DFT-r2SCAN run on triclinic zinc orthoborate (Zn3(BO3)2) (P-1) finished: electron Frohlich coupling = 2.09, electron polaron binding = 127 meV, electron polaron mass = 0.67 m_e, mean longitudinal polar phonon = 59 meV
DFT-r2SCAN run on tetragonal Fe3 Se4 V1 (P-4), at 300 K finished: lattice thermal conductivity = 5.8 W/(m K), isotopically pure lattice thermal conductivity = 5.9 W/(m K), lattice thermal conductivity in 100 nm grains = 3.0 W/(m K), lattice thermal diffusivity = 3.3 mm²/s, isochoric heat capacity = 1.76 MJ/(m³ K), heat capacity weighted anharmonic linewidth percent of frequency = 0.91
r²SCAN+rVV10 run on monoclinic Mn2 Pt1 Se6 (C2/m) finished: rms displacement at 298 K (Mn, a) = 0.102 Å, rms displacement at 298 K (Mn, b) = 0.086 Å, rms displacement at 298 K (Mn, c) = 0.103 Å, rms displacement at 298 K (Pt, a) = 0.094 Å, rms displacement at 298 K (Pt, b) = 0.070 Å, rms displacement at 298 K (Pt, c) = 0.087 Å
r²SCAN+rVV10 run on orthorhombic Al1 Rb1 Se2 (Fddd), at 300 K finished: frequency below which heat is carried in 100 nm grains (50%) = 107 cm-1, frequency below which heat is carried in 100 nm grains (90%) = 396 cm-1